DFT results

When Mg₂SeTe (112̄0) (space group P3m1, #156) (8.8 Å thin film) is calculated with DFT-HSE06, the mean distance to the nearest neighbour is 2.581 Å, the distance between the film's outermost nuclei is 7.360 Å and the shortest distance between two atoms is 2.489 Å.
When Ti₅Mo (1 1 0) (space group P1̄, #2) (10.5 Å thin film) is calculated with DFT (LDA), the work function is 3.5 eV.
When Ge₂PN₃ (space group P2₁, #4) is calculated with DFT-r2SCAN, the mean distance from N to its nearest neighbour is 1.519 Å.
We ran DFT-HSE06 on Ta₂W (space group P3̄m1, #164) and found that its density of states within about 0.2 eV of the Fermi level is 0.755 states/eV per atom and its mean Fermi velocity is 5.217 10⁵ m/s.